DFT results

rhombohedral GeTe, Si interstitial, in the growth environment that most promotes this defect by r²SCAN+rVV10 with HSE06 band edges (remark: further charges may be stable) -> formation energy with Fermi level in mid gap 2.78 eV